First-principles data

GaAlNAs in R3m, under biaxial strain of +1.5% in the (0001) plane by DFT-r2SCAN -> strain perpendicular to the (0001) plane -0.709 %